Calculated properties

r2SCAN meta-GGA run on Si substitution for Ir at the coincidence-lattice interface between IrAl(110) and O-terminated α-quartz SiO2(0001), on the highest-compression Ir site, 1 solute per 1.27 nm², 10:6 surface-cell ratio, 0° in-plane rotation, SiO2 under 1.4% and -0.6% strain (remark: not checked against measurements; an idealized interface, with no sites tried inside the SiO2; the partner has distorted; the host has moments that may be an artifact) finished: bulk-to-segregation-site energy difference for the solute, substitutional in bulk IrAl as reference (negative = exothermic segregation) = -2.91 eV